Within DFT-PBE, TbPt2Al (R-3m) is found to have an energy of formation of -1.16 eV/atom.

RbNaFe2O4 (P21) was studied in DFT-PBE, where its energy of formation equals -1.49 eV/atom.

rhombohedral BiTlTe₂ (No. 166) was studied in r2SCAN+rVV10, where its energy of formation equals -0.35 eV/atom.

tetragonal OsLaPO (No. 129) was studied in DFT-r2SCAN, where its energy of formation equals -2.09 eV/atom.

Within DFT-r2SCAN, tetragonal CuMg₂Sc (No. 129) is found to have an energy of formation of -0.12 eV/atom.

Within DFT-PBE, M'-TaGdO₄ is found to have an energy of formation of -3.22 eV/atom.

Within DFT-PBE, tetragonal HfNiTe (No. 129) is found to have an energy of formation of -0.41 eV/atom.

hexagonal Os₂B (No. 194) (spin polarisation off) was studied in DFT-r2SCAN, where its energy of formation equals -0.12 eV/atom.

Cs2NaSb (F-43m) was studied in DFT-r2SCAN, where its energy of formation equals -0.49 eV/atom.

Within DFT-r2SCAN, monoclinic Mo₂Cu₃Cl₉ (No. 8) is found to have an energy of formation of -0.89 eV/atom.

orthorhombic Mn₂GeO₆ (No. 65) was studied in r2SCAN+U, where its energy of formation equals -1.86 eV/atom.

cubic Eu₃SbBr₃ (No. 221) was studied in DFT-r2SCAN, where its energy of formation equals -1.95 eV/atom.